DFT results

NiAs-type TiSb; r²SCAN; r2SCAN work of adhesion to Cu(001): 2.11 J m-2; wetting ratio Wad/2γ with Cu(001) (r²SCAN): 0.605
TiW in Cmmm; r²SCAN; r2SCAN work of adhesion to Cu(001): 3.20 J m-2; wetting ratio Wad/2γ with Cu(001) (r²SCAN): 0.917
Ba2HfO4 in I4/mmm, partner: Cu(001); r²SCAN; r2SCAN work of adhesion to Cu(001): 0.57 J m-2
Sc5Si3 in P63/mcm, partner: Cu(001), face: (1 0 0); r²SCAN; r2SCAN work of adhesion to Cu(001): 2.51 J m-2; wetting ratio Wad/2γ with Cu(001) (r²SCAN): 0.719
Zr10Ga3Sb3 in P-62m; r²SCAN; r2SCAN work of adhesion to Cu(001): 2.42 J m-2; r²SCAN-calculated excess energy per unit area of the interface with Cu(001): 0.92 J m-2; wetting ratio Wad/2γ with Cu(001) (r²SCAN): 0.693
Y2ZrN3 in P-3m1, partner: Cu(001); r²SCAN; r2SCAN work of adhesion to Cu(001): 1.63 J m-2
ZrNiGa in P-62m; r²SCAN; r2SCAN work of adhesion to Cu(001): 3.38 J m-2